Calculated properties

## BaIr in P63/mmc
r2SCAN results
volume per atom: 30.3 Å³ per atom

## trigonal Hf2TiSe4Te2 in P3m1, No. 156
HSE06+D3(BJ) results
volume per atom: 24.1 Å³ per atom

## Si5C in P3m1, at 4 GPa
HSE06 results
volume per atom: 16.1 Å³ per atom

## rhombohedral Na3CrH6 in R-3, No. 148
HSE06 results
volume per atom: 11.3 Å³ per atom